DFT results

formula & symmetry & case & method & remark & average DOS within approximately ±0.2 eV of the Fermi level [states/eV per atom] \\
\hline
ScTiN & Pnma & (100) surface, 10.6 Å film & hybrid DFT (HSE06) & doubtful: the cells may differ in a second way, such as a distortion that only some of them made, so their differences needn't come from the stated change & 0.411 \\